First-principles data

According to HSE, La2Ba2O5 in Cmce has a ΔE_f of -3.05 eV per atom.
At the r²SCAN+U level, Ni2BiBP2O10 in P21/m shows a ΔE_f of -2.13 eV per atom.